Compound	Case	Theory	Remark	Transition level above valence band of Si0.75Ge0.25 (0/-1) [eV]
near-interface Ge vacancy in SiO2/Si0.75Ge0.25(001) (Si0.75Ge0.25 pseudomorphic to Si)	2.1 angstroms inside the Si0.75Ge0.25 from interface 1, at a site with 1 Ge and 3 Si bonds	DFT (r2SCAN)	one site in one model; the defect moves or rebonds away from this site; includes a wider rearrangement of the stack; its rebonding leaves an atom further out short of a bond; the same calculation in HSE06 missed its lab check	0.18